Computed values

bare Cu(111) vs. a-HfO$_2$ (6.7 OH/nm²), initial uptake of (cyclopentadienyl)tris(dimethylamido)hafnium after the inhibitor 3-hexyne (100 Pa; a layer with a one-molecule gap in each cell wherever it stays), partial pressure of the precursor: 10 Pa
functional: transition-state theory on r2SCAN+rVV10 (no better than guessing on published processes)
remark: this method missed its lab check on sticking probabilities; first steps on ideal surfaces, not a film's selectivity; one patch of a glass that a learned potential made; this approach missed its lab check on selectivity; uptake on Cu(111) is rough
log10(R_Cu(111)/R_HfO$_2$) for uptake at 250 °C: -6.6
log10(R_Cu(111)/R_HfO$_2$) for uptake at 350 °C: -6.6